First-principles data

According to r2SCAN with HSE06 band edges, a substitutional nitrogen impurity at the oxygen site in rhombohedral Sr6CaZrB6O18 (space group R-3, rhombohedral) (frac. coords [0.04, 0.16, 0.38], Wyckoff symbol 18f) has a PL FWHM (300 K, electron capture, initial charge 0) of 0.80 eV. According to r2SCAN+rVV10 with HSE06 band edges, a selenium vacancy defect in 3R-molybdenum diselenide (Wyckoff site 3a, x = 0, y = 0, z = 0.42) has a luminescence band width at 300 K for capture of a hole by the defect with charge -1 of 0.16 eV.